Calculations on a sheet of Ta2Mo3S5Se5 (Cm) (1 layer) with rev-vdW-DF2 yield a density of states within about 0.2 eV of the Fermi level of 0.416 states/eV per atom.
Calculations on a sheet of Nb2ZrTe6 (C2/m) (2 monolayers) with DFT-LDA (remark: doubtful: the cells may differ in a second way, such as a distortion that only some of them made, so their differences needn't come from the stated change) yield a density of states within about 0.2 eV of the Fermi level of 0.697 states/eV per atom.
Calculations on the (010) surface of TiMo3 (Cmmm) (6.7 Å film) with WC yield a density of states within about 0.2 eV of the Fermi level of 1.280 states/eV per atom.
With r2SCAN+rVV10, we obtain for the (0001) Cu2Ni surface (P-3m1) (6.1 Å thick) a density of states within about 0.2 eV of the Fermi level of 0.607 states/eV per atom.
Calculations on the (100) CuBa2O3 surface (Immm) (5.6 Å thick) with MS-PBEl (remark: doubtful) yield a density of states within about 0.2 eV of the Fermi level of 0.318 states/eV per atom.
Calculations on Sc2ZrN2 (R-3m) with BEEF-vdW yield a density of states within about 0.2 eV of the Fermi level of 0.499 states/eV per atom.
Calculations on the (110) RuMnNbTi surface (F-43m) (6.5 Å thick) with DFT-LDA yield a density of states within about 0.2 eV of the Fermi level of 0.992 states/eV per atom, a spin polarisation near the Fermi level of -28.50 % and a largest spin moment on one atom of 2.312 μB.
Calculations on the (100) Cu5Au surface (Cmmm) (9.2 Å thick) with WC (remark: doubtful: the k-mesh, or the interpolation on it, may be too coarse) yield a density of states within about 0.2 eV of the Fermi level of 0.419 states/eV per atom.